DFT results

Task: estimate the AM05 result for orthorhombic OsB2 (Pmmn, No. 59) (-1% biaxial strain parallel to (001)).
Answer: near-Fermi-level density of states (DOS, window half-width ≈ 0.2 eV) 0.199 states/eV per atom, elastic strain energy 4.190 meV atom⁻¹ and average of the two in-plane principal stresses (tension taken as positive) -7.427 GPa

Task: estimate the HSE06 hybrid DFT result for Ca2Os2Ge2C (C2/m, No. 12).
Answer: near-Fermi-level density of states (DOS, window half-width ≈ 0.2 eV) 0.272 states/eV per atom

Task: estimate the N12-SX result for ScCoC2 (Amm2, No. 38).
Answer: near-Fermi-level density of states (DOS, window half-width ≈ 0.2 eV) 0.136 states/eV per atom

Task: estimate the DFT (PBEsol) result for HfZr3N4 (Pmmm, No. 47).
Answer: near-Fermi-level density of states (DOS, window half-width ≈ 0.2 eV) 0.308 states/eV per atom, polycrystalline shear modulus in the Voigt-Reuss-Hill approximation 167.6 GPa, E_VRH 417.2 GPa, Voigt-Reuss-Hill Poisson ratio ν_VRH 0.245, polycrystalline longitudinal elastic wave velocity vl 7.418 km s⁻¹ and shear sound speed (polycrystalline) 4.310 km s⁻¹

Q: What does HSE06 hybrid DFT give for GePb3C3Sn (Amm2, No. 38)?
A: The near-Fermi-level density of states (DOS, window half-width ≈ 0.2 eV) is 0.090 states/eV per atom.

Q: What does revTPSS give for BaMgCu (P-6m2, No. 187)?
A: The near-Fermi-level density of states (DOS, window half-width ≈ 0.2 eV) is 0.670 states/eV per atom and the ⟨vF⟩ is 4.940 10⁵ m/s.

Q: What does DFT (PBEsol) give for CrB-type NiB ([010]–[100] shear strain: +1.5%)?
A: The near-Fermi-level density of states (DOS, window half-width ≈ 0.2 eV) is 0.286 states/eV per atom, the ⟨vF⟩ is 4.540 10⁵ m/s, the elastic strain energy is 0.764 meV atom⁻¹ and the shearing stress is 2.089 GPa.

Q: What does BEEF-vdW give for Y2PtAl3 (R-3m, No. 166)?
A: The near-Fermi-level density of states (DOS, window half-width ≈ 0.2 eV) is 0.613 states/eV per atom.